Computed values

According to r2SCAN+rVV10, a neutral Ni vacancy (site 1 of 3) in PtNi5Al6 in Pmmm (24-atom cell) has a DOS within ~0.4 eV of E_F of 0.401 states/eV per atom.
At the DFT-HSE06 level, Pd4Ag3Te in I4/mmm shows a DOS within ~0.4 eV of E_F of 0.341 states/eV per atom.
According to vdW-DF2, Hf3Zr2MnGaSb2 in Amm2 has a DOS within ~0.4 eV of E_F of 0.672 states/eV per atom, a spin polarization P close to the Fermi level of 9.89 % and a maximum site-projected spin moment of 3.539 Bohr magnetons.
At the DFT (LDA) level, Re substituting for W (ReW) in WRh3 in P63/mmc (25% Re substitution) shows a DOS within ~0.4 eV of E_F of 0.785 states/eV per atom.
According to DFT-PBEsol, Sn6S5 in C2/m has a DOS within ~0.4 eV of E_F of 0.299 states/eV per atom.
According to HSEsol+SOC, La substituting for Ba (LaBa) in Ba2PdCuAl6 in R-3m (1-in-8 replacement) has a DOS within ~0.4 eV of E_F of 0.257 states/eV per atom.
At the rVV10 level, Co3Cu3S8 in R-3m shows a DOS within ~0.4 eV of E_F of 0.601 states/eV per atom.
At the r2SCAN+rVV10 level, neutral vanadium on the Ni site (next to 8 Ni, 2 Si and 2 V) in VNi6Si in P4/mmm (periodic cell with 32 atoms) shows a DOS within ~0.4 eV of E_F of 0.786 states/eV per atom.